Calculations on a zirconium–oxygen divacancy (Vac_Zr–Vac_O) in ZrHfO4 (Pc) (at an O site coordinated by 1 Hf and 2 Zr (mean distance 2.11 Å), magnetic moment 1 μB in charge state +1 and 0 μB in charge state 0, metastable configuration in charge state +1) with r²SCAN + one-dimensional multiphonon theory with HSE06 coupling (remark: the host also self-traps holes; from an extrapolated curve; other routes probably dominate; such values missed their lab check badly, and real capture can be far faster) yield a direct multiphonon capture cross-section at 300 K (hole capture at charge 0) of 9.1e-20 cm².